First-principles data

orthorhombic CaSnSSe [Pmm2]
functional: DFT-HSE06
theoretical density: 4.349 g/cm^3
mean distance to the closest neighbouring atom: 2.841 Å
a: 4.141 Å
unit-cell parameter b: 5.900 Å
c: 4.217 Å
mean distance between the calcium site and the 6 closest atoms: 2.955 Å